Formula & Symmetry & Case & Theory & Result \\
\hline
ordered Hf0.5Zr0.5O2 & P2_1, #4 & Ag_Hf center, an ordered alloy & HSE06 & nearest-neighbour Ag–O distance, charge state +1 1.99 Å; off-centre displacement of the Ag atom at charge +1 0.24 Å; nearest-neighbour Ag–O distance, charge state 0 1.99 Å; off-centre displacement of the Ag atom at charge 0 0.27 Å; nearest-neighbour Ag–O distance, charge state -1 2.00 Å; off-centre displacement of the Ag atom at charge -1 0.22 Å \\
ferroelectric LiNbO3 & R3c, #161 & Ag_Li center & r2SCAN & nearest-neighbour Ag–O distance, charge state +4 2.00 Å; off-centre displacement of the Ag atom at charge +4 0.19 Å; nearest-neighbour Ag–O distance, charge state +3 2.02 Å; off-centre displacement of the Ag atom at charge +3 0.12 Å; nearest-neighbour Ag–O distance, charge state +1 2.11 Å; off-centre displacement of the Ag atom at charge +1 0.06 Å \\